First-principles data

The etch step (*N)2(*NH)SiH + HF(g) + H2O(g) → (*N)2SiHF···*NH2 + H2O(g) (HF adding across the Si-N back bond (to *NH), with H2O as the proton's relay) on β-Si$_{3}$N$_{4}$(0001) with NH$_{2}$ and NH coverages of 6.0 and 6.0 nm⁻² (1.50 nm² surface cell) was studied in rev-vdW-DF2//r2SCAN+rVV10 (remark: r2SCAN+rVV10 missed its lab check on barriers), where its barrier height ΔE‡ above the adsorbed pre-reaction complex equals 1.03 eV and its ΔE$_{overall}$ (maximum of later-state minus earlier-state energy, incl. desorption) equals 1.29 eV.
The reaction O-SiHMe(OEt)* + H2O → O-SiHMe(OH)* + EtOH (co-reactant's ligand exchange; following O-H* + SiHMe(OEt)2 → O-SiHMe(OEt)* + EtOH; the grafted Si is bonded to one O of the surface) on SiO$_{2}$(101) (α-cristobalite, 4.9 single silanols/nm²) (1.63 nm² supercell) was studied in RPBE//r2SCAN+rVV10 (remark: r2SCAN+rVV10 missed its lab check on barriers; a higher saddle may lie on the way), where its intrinsic activation energy (adsorbed state to transition state) equals 1.37 eV, its transition-state energy relative to the separated reactants equals 1.02 eV and its reverse energy barrier from the product state before desorption equals 1.43 eV.
Within HSE06-D3(BJ)//r2SCAN+rVV10, the reaction O-GaCl2* + H2O → O-GaCl(OH)* + HCl (co-reactant's ligand exchange; following O-H* + GaCl3 → O-GaCl2* + HCl; the grafted Ga is bonded to one O and one OH of the surface) on hydroxylated rutile SnO$_{2}$(110) with 4.7 terminal and 4.7 bridging OH groups per nm² (1.29 nm² surface cell) (remark: r2SCAN+rVV10 missed its lab check on barriers; sensitive to the slab's thickness) is found to have a ΔE‡ (from the adsorbed state) of 1.05 eV, a transition-state energy relative to the separated reactants of 0.27 eV, an energy barrier of the reverse surface reaction, from adsorbed products of 0.07 eV and a ΔE‡_overall, largest rise from any state to a subsequent one, desorption step included of 1.23 eV.
Within rev-vdW-DF2//r2SCAN+rVV10, the etch step (*Ge)2(*GeH)Si(OH) + HF(g) + HF(g) → (*Ge)2(*GeH)SiF + HF(g) + H2O(g) (HF replacing OH, with a second HF as the proton's relay) on Si$_{0.5}$Ge$_{0.5}$(100) with each Si–Ge dimer capped by OH at Si and H at Ge, alternating sides along the row (central Si with r(Si–O) = 1.66 Å and r(Si–Ge) = 2.39, 2.39, 2.46 Å before reaction, scissile bond 1.66 Å, A$_{cell}$ = 1.22 nm²) (remark: r2SCAN+rVV10 missed its lab check on barriers; one random arrangement of the alloy) is found to have a barrier height ΔE‡ above the adsorbed pre-reaction complex of 0.93 eV and a ΔE$_{overall}$ (maximum of later-state minus earlier-state energy, incl. desorption) of 0.99 eV.
Within r2SCAN+rVV10, the ligand transfer F* + HI → I* + HF, which hands I to a top La atom (originally bonded to 9 F) on LaF$_{3}$(0001) slab (1.33 nm² surface cell) (remark: this method missed its lab check on barriers; a higher saddle may lie on the way; a lower path may exist; other bonds change too; the saddle may be that of another motion) is found to have a barrier height measured from the adsorbed state of 0.02 eV, a transition-state energy relative to the separated reactants of -0.36 eV and a transition-state energy relative to the adsorbed products of 0.35 eV.
Within rev-vdW-DF2//r2SCAN+rVV10, the ligand transfer F* + SiBr4 → Br* + SiFBr3, which hands Br to a top Al atom (originally bonded to 2 O and 2 F) on am-Al$_{2}$O$_{3}$ with 7.2 F per nm² of surface (1.11 nm² surface cell) (remark: r2SCAN+rVV10 missed its lab check on barriers; one patch of a glass that a learned potential made; the surface is metastable, as it has a lower form) is found to have a barrier height measured from the adsorbed state of 0.71 eV, a transition-state energy relative to the separated reactants of 0.15 eV, a transition-state energy relative to the adsorbed products of 0.69 eV and a max_(i<j) (E$_{j}$ − E$_{i}$) along the reaction path, including desorption of 0.71 eV.
The etch step (*Si)GeBr3 + Br(g) → *Si• + GeBr4(g) (Br• breaking the last Ge-Si back bond, from the Ge side) on Si(111), with one H on each top Si atom (1.15 nm² cell) was studied in RPBE//r2SCAN+rVV10 (remark: r2SCAN+rVV10 missed its lab check on barriers; a barrierless path may exist; semilocal DFT tends to lower or remove radicals' barriers), where its barrier height measured from the adsorbed state equals 0.58 eV, its transition-state energy relative to the adsorbed products equals 1.23 eV and its max_(i<j) (E$_{j}$ − E$_{i}$) along the reaction path, including desorption equals 0.58 eV.
The reaction Br* + H* → HBr(g) (recombinative desorption) at facing atoms of two dimer rows (Ge-Br and Ge-H) on otherwise H-covered Ge(001)-2×1 (2.56 nm² cell) was studied in HSE06-D3(BJ)//r2SCAN+rVV10 (remark: r2SCAN+rVV10 missed its lab check on barriers; a spin crossing wasn't calculated), where its E$_{a}$ equals 2.29 eV.
The reaction AlMe3 → AlMe2* + Me* (dissociative adsorption) on bare Au(111) (1.16 nm² cell) was studied in RPBE//r2SCAN+rVV10 (remark: r2SCAN+rVV10 missed its lab check on barriers), where its ΔE‡ (from the adsorbed state) equals -0.01 eV, its transition-state energy relative to the separated reactants equals 0.50 eV, its energy barrier of the reverse step equals 0.22 eV and its overall reaction barrier, maximum energy rise from any state to a subsequent state equals 0.51 eV.
Within r2SCAN+rVV10, the etch step *GaF + *N + HF(g) + H2O(g) → *GaF-F + *N-H + H2O(g), where F is shared with Ga (HF splitting its H-F bond over GaF and N, with H2O as the proton's relay) on F-covered GaN(0001) having three F atoms for each four uppermost Ga (one N at the site coordinated before the step to Ga at 1.95, 1.97, 1.98 and 1.99 Å, 1.05 nm² simulation cell) (remark: not checked against measurements; a barrierless path may exist; a higher saddle may lie on the way; a lower path may exist; other bonds change too; the barrier may be largely the molecule's release from another site; the polar slab has an unscreened field; the saddle covers only a later part of the step) is found to have a barrier height measured from the adsorbed state of 2.37 eV and a transition-state energy relative to the separated reactants of -0.98 eV.
Within RPBE//r2SCAN+rVV10, the reaction Zn(CH3)2(g) → ZnCH3* + CH3* (dissociative adsorption; ZnCH3 goes to the As atom and CH3 to the Ga atom) at two top atoms that face each other across a trough (bare Ga and bare As) on clean (110) face of GaAs (1.35 nm² surface cell) (remark: r2SCAN+rVV10 missed its lab check on barriers) is found to have a ΔE‡ (from the adsorbed state) of 0.09 eV, a transition-state energy relative to the separated reactants of 0.33 eV, an energy barrier of the reverse step of 0.30 eV and an overall reaction barrier, maximum energy rise from any state to a subsequent state of 0.33 eV.
Within rev-vdW-DF2//r2SCAN+rVV10, the reaction Si2H6(g) → SiH3* + SiH3* (dissociative adsorption; SiH3 goes to the Ge atom and SiH3 to the Sn atom) at neighbouring atoms of two dimers in one row (bare Ge and bare Sn) on Ge(001)-(2×1):H surface, apart from the reacting sites (2.56 nm² surface cell) (remark: r2SCAN+rVV10 missed its lab check on barriers; a lower path may exist) is found to have a ΔE‡ (from the adsorbed state) of 0.64 eV, a transition-state energy relative to the separated reactants of 0.24 eV, an energy barrier of the reverse step of 1.83 eV and an overall reaction barrier, maximum energy rise from any state to a subsequent state of 0.64 eV.